DFT results

Ba2Ca2BiSbS in I4mm by r²SCAN+rVV10 → valence-band separation Ev1 − Ev2 0.00 eV
Fr₂PdPo₂ in Immm, No. 71 by r²SCAN+rVV10 → valence-band separation Ev1 − Ev2 0.01 eV
Cs2LiAlCl6 in P-3m1 by r²SCAN+rVV10 → valence-band separation Ev1 − Ev2 0.07 eV
potassium platinum hydride (K₃PtH₅) in P4/mbm, No. 127 by r²SCAN → valence-band separation Ev1 − Ev2 0.15 eV
zinc metatitanate in Cmc2₁, No. 36 by r²SCAN → valence-band separation Ev1 − Ev2 0.20 eV
Cs3Ca2PbF9 in P-3m1 by r²SCAN → valence-band separation Ev1 − Ev2 1.63 eV
thallium difluorophosphate in Cmcm, No. 63 by r²SCAN+rVV10 → valence-band separation Ev1 − Ev2 0.00 eV
lithium yttrium bismuth selenide (Li₃YBi₂Se₆) in C2/m, No. 12 by r²SCAN → valence-band separation Ev1 − Ev2 0.51 eV
InSeS in P2₁/c, No. 14 by r²SCAN+rVV10 → valence-band separation Ev1 − Ev2 0.00 eV
calcium titanate in Imma, No. 74 by r²SCAN → valence-band separation Ev1 − Ev2 0.13 eV
Sr₂HgO₂Br₂ in C2/m, No. 12 by r²SCAN → valence-band separation Ev1 − Ev2 0.00 eV
aluminium vanadate in Cmcm, No. 63 by r²SCAN → valence-band separation Ev1 − Ev2 0.38 eV